## BaTiAs2 [P63/mmc], +2.4% biaxial strain in the (0001) plane
MS2 results
calculated band gap: 0.00 eV

## anatase-type ZrO2
MS1 results
calculated band gap: 4.45 eV
experiment: ZrO2 (phase not stated): band gap = 5.8 eV (gate oxide)

## MgCdGa4O8 [F-43m]
DFT-LDA results
calculated band gap: 2.35 eV

## YTi2N3 [I4/mmm], at 6 GPa
revTPSS results
calculated band gap: 0.00 eV

## AsCu3 [Pm-3m], at 3 GPa
HSE06 hybrid DFT results
calculated band gap: 0.00 eV

## Mg2AlGa3O8 [R-3m]
HSE06 hybrid DFT results
calculated band gap: 5.38 eV

## AgCN [R3m]
GW (G0W0 from r2SCAN) results
calculated band gap: 5.80 eV

## CaZnTe2 [P-31m]
HSE06 hybrid DFT results
calculated band gap: 0.00 eV

## Y3LuNi4Sb4 [P-43m]
DFT (PBEsol) results
calculated band gap: 0.28 eV

## ordered Mo0.75W0.25O3 [P1], -3% biaxial strain in the (001) plane
HISS+SOC results
calculated band gap: 3.63 eV

## Au2AgZn [P4mm]
DFT (PBEsol) results
calculated band gap: 0.00 eV

## InGa3NP2As [Pmm2], +3% biaxial strain in the (001) plane, other dimensions held
CAM-B3LYP results
calculated band gap: 2.99 eV

## TaAu3 [P-6m2]
HSE12s results
calculated band gap: 0.00 eV

## MgZn2SeTe2 [P3m1], +2.4% uniaxial strain along [0001]
SCAN0 results
calculated band gap: 2.24 eV

## Mg2CdHgZn2Te6 [P2], -1.2% biaxial strain in the (001) plane
DFT-LDA results
calculated band gap: 0.19 eV

## MgZnSn2As4 [I-4]
r2SCAN+D3(BJ)-ATM results
calculated band gap: 0.66 eV